First-principles data

HgFe2O4 (Fd-3m)
functional: Boltzmann equation in r2SCAN+U
remark: without scattering by spins
κL,max/κL,min at room temperature from the r²SCAN+U phonon BTE: 1.00
lattice thermal conductivity along the least conductive direction at room temperature (BTE, r2SCAN+U): 3.87 W/m-K
average lattice thermal conductivity at room temperature (r2SCAN+U): 3.90 W/m-K